{"compound": "Rb2YScSeS3", "space_group": "Pm, monoclinic", "method": "LDA", "energy of mixing from Rb2YScSe4 and Rb2YScS4 in the P2/m structure [meV/atom]": 1.288}